Calculated properties

1. amorphous Si0.84Sr0.16O1.84: r2SCAN+rVV10 (remark: a learned potential made the glass) high-frequency relative permittivity (ε∞) 2.34, ε_static 5.53
2. amorphous Hf85Al15 oxynitride with 22% N: r2SCAN+rVV10 (remark: a learned potential made the glass) high-frequency relative permittivity (ε∞) 4.87, ε_static 21.6